Computed values

r2SCAN run on N_O in a-InGaZnO₄ (cooling rate 3 K/ps), at an O site originally bonded to Ga at 1.89 Å, Ga at 1.89 Å, Ga at 1.92 Å (remark: a learned potential made the glass; not checked against measurements, and a related check on crystals missed; a single hole may be bound too weakly; one site in one model; includes a lasting rearrangement of the glass) finished: effective electron correlation energy (U) = -0.41 eV
HISS run on an O vacancy near the interface of SiO2 on Si(111), 1.0 Å into the amorphous SiO2 from interface 2, at a site bonded to 2 Si (remark: one site in one model; not converged with the cell's size; the same calculation in HSE06 missed its lab check) finished: U_eff = E(q+1) + E(q−1) − 2E(q) at q = +1 = -1.94 eV
HISS run on H atom in an interstitial position near the boundary between orthorhombic Hf₀.₅Zr₀.₅O₂(100) and amorphous SiO₂, 0.9 Å into the amorphous SiO2 from interface 1, bonded to 1 O at charge +1, bonded to 1 Si at charge -1 (remark: one site in one model; the H stays a proton, with its electrons on the stack's own atoms; the same calculation in HSE06 missed its lab check) finished: U_eff = E(q+1) + E(q−1) − 2E(q) at q = 0 = -3.00 eV
TASK run on near-interface C dangling bond backed by three Si, SiO₂ on 4H-SiC(11̄00), 0.4 Å into the 4H-SiC from interface 1 (remark: one site in one model; the same calculation in HSE06 failed its lab check) finished: U_eff = E(q+1) + E(q−1) − 2E(q) at q = 0 = 1.91 eV